Computed values

According to LDA, CrVGe2O8 (Imm2, No. 44) (remark: doubtful: it includes the strain energy of another functional's geometry) has an E_mix (ref. CrGeO4 and VGeO4, both I41md) of -6.862 meV per atom. At the SevenNet-l3i5 (machine-learned potential) level, SnSrS2 (Pmn2_1, No. 31) shows a wavenumber of the lowest-lying optical phonon at the Brillouin zone centre (negative if imaginary) of 36.98 cm-1. At the PBEsol level, a neutral Al monovacancy (V_{Al}) in AlInAg6 (P4/mmm, No. 123) (supercell size: 32 atoms, reference: pure elements) shows an E_form of 1.1 eV. At the WC level, AlPt5(10-10) surface (P-62m, No. 189) (film thickness 8.3 Å) (remark: doubtful: it includes the strain energy of another functional's geometry) shows a surface formation energy of 2.4 J/m2. At the SevenNet-l3i5 (machine-learned potential) level, a neutral C monovacancy (V_{C}) in PbC2N2S2 (C2/c, No. 15) (supercell size: 28 atoms, reference: pure elements) shows an E_form of 1.2 eV. According to r2SCAN, neutral interstitial P (P_{i}) in SrP4 (P2_1/c, No. 14) (30-atom simulation cell) has a largest displacement magnitude among host-lattice atoms of 1.314 Å. At the HSE06 level, Bi substituting for Ge in Ba2FeGe2O7 (P-421m) (1 in 8) (remark: doubtful: the cell isn't fully relaxed) shows a computed max. energy gap near EF of 2.082 eV, a computed electronic gap between occupied and empty levels of 2.082 eV, a total magnetic moment per cell of 17 μ_B and a largest atomic spin magnetic moment of 3.884 μ_B. According to PBEsol, Cu5AgPd2 (I4/mmm, No. 139) has a density of electronic states g(E) within roughly 0.4 eV on either side of the Fermi level of 0.352 states/eV per atom.